{"compound": "diamond cubic silicon", "system": "substitutional platinum atom adjacent to an interstitial carbon atom, charge -1, spin 1/2, about Cs symmetry, nucleus: Si with 4 Si at 2.33 to 2.37 Å, 3.29 Å from the atom with the most spin, mean of 2 alike", "method": "PBEsol on HSE06 geometries", "remark": "another electronic state than HSE06's; the isotropic part lacks core polarization", "isotropic part of the ²⁹Si hyperfine tensor [MHz]": -8.34, "²⁹Si anisotropic hyperfine parameter b (with A∥ = a + 2b) [MHz]": -0.65}